Computed values

We ran optB88-vdW on a Ta8Co(110) slab (I4/mmm, no. 139) (13.5 Å thick) (remark: doubtful: it includes the strain energy of another functional's geometry) and found that its surface formation energy is 2.7 J/m². When a CoPtNi2(100) slab (I-4m2, no. 119) (5.4 Å thick) is calculated with MACE-MPA-0 (machine-learned potential), the surface formation energy is 2.2 J/m². We ran GGA-PBEsol on the (10-10) surface of MnCu4In (P63mc) (12.7 Å film) and found that its surface formation energy is 1.5 J/m². We ran rMS-RPBEl on a CrFe2Pd8(001) slab (C2/m, no. 12) (11.6 Å thick) (remark: not the ground state; doubtful: it includes the strain energy of another functional's geometry) and found that its surface formation energy is 1.7 J/m². We ran r²SCAN+SOC on a TiNb3(110) slab (Fm-3m, no. 225) (9.2 Å thick) and found that its surface formation energy is 2.1 J/m². When a LaRhGe(11-20) slab (P63/mmc, no. 194) (6.4 Å thick) is calculated with MACE-MPA-0 (machine-learned potential), the surface formation energy is 1.1 J/m². When a M-type yttrium tantalate(110) slab (9.5 Å thick) is calculated with HSE, the surface formation energy is 1.1 J/m². When a SrAu2Zn2(100) slab (P4/nmm, no. 129) (4.5 Å thick) is calculated with GAM (remark: doubtful: it includes the strain energy of another functional's geometry), the surface formation energy is 0.4 J/m². When a Ti4N3(11-20) slab (R-3m, no. 166) (4.5 Å thick) is calculated with optPBE-vdW (remark: doubtful: it includes the strain energy of another functional's geometry), the surface formation energy is 2.7 J/m². When a Ga4N3P(11-20) slab (R3m, no. 160) (8.3 Å thick) is calculated with r²SCAN, the surface formation energy is 0.9 J/m². When a LaIrNi2(11-20) slab (R3m, no. 160) (4.2 Å thick) is calculated with HSE (remark: doubtful: it includes the strain energy of another functional's geometry), the surface formation energy is 1.7 J/m². When the (110) surface of CaLaIrCu (Amm2) (8.6 Å film) is calculated with BEEF-vdW (remark: doubtful: it includes the strain energy of another functional's geometry), the surface formation energy is 0.8 J/m². We ran vdW-DF-cx on a Hf2O(001) slab (Pnnm, no. 58) (7.9 Å thick) (remark: doubtful: it includes the strain energy of another functional's geometry) and found that its surface formation energy is 2.3 J/m². We ran HISS on an Y2InSn2(100) slab (P4/mbm, no. 127) (15.4 Å thick) (remark: doubtful: it includes the strain energy of another functional's geometry) and found that its surface formation energy is 0.8 J/m². We ran BLYP on a BaIn2Ir4Sn4(100) slab (I-42m, no. 121) (10.6 Å thick) (remark: doubtful: it includes the strain energy of another functional's geometry) and found that its surface formation energy is 1.0 J/m². When a TiIrPdCu(110) slab (F-43m, no. 216) (6.4 Å thick) is calculated with r²SCAN, the surface formation energy is 2.0 J/m².